Computed values

* monoclinic In$_2$Ga$_2$N$_3$As (space group Cm): HSE06 calculated electronic band gap 0.00 eV
* trigonal MoTiC (space group P31m): SCAN (remark: doubtful: it includes the strain energy of another functional's geometry) ΔH$_f$ -0.56 eV/atom
* cubic Ru$_2$La (space group Fd$\bar{3}$m), on the lattice of LaCo2: PBEsol minimum optical phonon frequency ω$_{min}$ at the Γ point (imaginary modes negative) -79.81 cm-1
* monoclinic Hf$_2$Al$_2$O$_7$ (space group C2/m): HSE06 calculated smallest direct gap 5.388 eV
* trigonal Ga$_4$P$_2$AsSb (space group P3m1), +1% uniaxial strain along [1-100]: PET-OMat-S (machine-learned potential) minimum optical phonon frequency ω$_{min}$ at the Γ point (imaginary modes negative) 38.00 cm-1
* orthorhombic CoYLa (space group Immm), -0.8% uniaxial strain along [100]: PET-OMat-S (machine-learned potential) strain-induced change in total energy 0.353 meV atom⁻¹, uniaxial stress (+ tensile, − compressive) -0.549 GPa
* MgCd2S2Te (space group P3m1), at 3 GPa: HSE06 calculated smallest direct gap 1.032 eV
* InAu2Sb (space group Pm), -1.5% uniaxial strain along [010]: rev-vdW-DF2 electronic DOS in a window of about ±0.2 eV centered on the Fermi energy 0.408 states/eV per atom, mean Fermi speed 8.673 10⁵ m/s, strain-induced change in total energy 0.596 meV atom⁻¹, uniaxial stress (+ tensile, − compressive) -0.515 GPa